Q: What does r2SCAN+rVV10 give for an M-phase (P21/c) HfO2 (111) film with 5 layers of metal ions and vacuum on both sides (with 2 H2O taken up on each face per 49 Å² cell) (remark: not checked against measurements)?
A: The mean Bader charge of the cations in cation layer 1, counted inward from the surface and averaged over the two faces is 2.65 e, the mean Bader charge of the cations in cation layer 2, counted inward from the surface and averaged over the two faces is 2.65 e and the mean Bader charge of the cations in cation layer 3, counted inward from the surface and averaged over the two faces is 2.65 e.

Q: What does r2SCAN+rVV10 give for a vacuum-separated Hf0.5Zr0.5O2 (001) slab containing 6 cation planes and constructed from the tetragonal structure (space group P42/nmc) (indexed on a 3.6 × 3.6 × 5.2 Å cell, Hf and Zr in alternate planes, at +3% biaxial strain, bare, held to its symmetry) (remark: not checked against measurements; keeps its phase only while its symmetry is held)?
A: The mean Bader charge of the cations in cation layer 1, counted inward from the surface and averaged over the two faces is 2.61 e, the mean Bader charge of the cations in cation layer 2, counted inward from the surface and averaged over the two faces is 2.67 e and the mean Bader charge of the cations in cation layer 3, counted inward from the surface and averaged over the two faces is 2.67 e.

Q: What does r2SCAN+rVV10 give for an M-phase (P21/c) ZrO2 (-111) film with 5 layers of metal ions and vacuum on both sides (with 4 × (O added as a peroxide) on each face per 44 Å² cell) (remark: not checked against measurements)?
A: The mean Bader charge of the cations in cation layer 1, counted inward from the surface and averaged over the two faces is 2.63 e, the mean Bader charge of the cations in cation layer 2, counted inward from the surface and averaged over the two faces is 2.67 e and the mean Bader charge of the cations in cation layer 3, counted inward from the surface and averaged over the two faces is 2.68 e.